First-principles data

Ti3Cu2Ga (P4/mmm); r2SCAN; cell parameter a: 2.810 Å; c lattice constant: 11.05 Å; calculated density: 6.483 g/cm³; mean distance to the closest neighbouring atom: 2.693 Å; closest atom–atom distance: 2.669 Å
Ba3EuH4Cl4 (I4mm); r2SCAN; CBM effective mass: 0.56 m₀
Zr3AlS (Cmcm), neutral S-on-Al antisite, calculated in a cell of 30 atoms; HSE06; DOS within ~0.4 eV of EF: 0.440 states/eV per atom
Zr2Ti2Fe2As3 (Amm2); PBEsol; V/N: 15.0 Å³ per atom
MgCdZn6O8 (P3m1), neutral Zn-site vacancy (site 1 of 2), calculated in a cell of 32 atoms; r2SCAN; net magnetic moment of the simulation cell (spin only): 1.939 Bohr magnetons; highest spin magnetic moment among all atomic sites: 0.399 Bohr magnetons
ordered GaP0.25Sb0.75 (R3m); PBEsol; DOS within ~0.4 eV of EF: 0.060 states/eV per atom
In2Cu2Hf2SeS5 (Pm); r2SCAN (remark: doubtful); CBM effective mass: 0.82 m₀
Na3Ba3AsSb2 (P-62m), (10-10) surface plane, 14.4 Å thick layer; HSE06; ionization potential: 3.07 eV
Ba2SnBiO6 (Fm-3m), As substituting for Sn, 1 in every 4 substituted; r2SCAN; cell parameter a: 8.480 Å; mean dopant-site bond length (CN = 6): 1.886 Å; ΔV_atom/V_atom: -1.159 %
CaMg5Pt6 (Cmmm), (010) surface plane, 6.4 Å thick layer; PET-MAD-S 1.6 (machine-learned potential); surface formation energy: 1.49 J m-2
VNi2Ga (P4/mmm), (110) surface, 5.6 Å film; PET-OMat-S (machine-learned potential); surface formation energy: 1.86 J m-2
MgTiO3 (P-1), (100) surface, 5.0 Å film; HSE06; calculated min. direct gap: 5.206 eV; vs experiment: bulk MgTiO3 (geikielite, R-3): band gap = 3.7 eV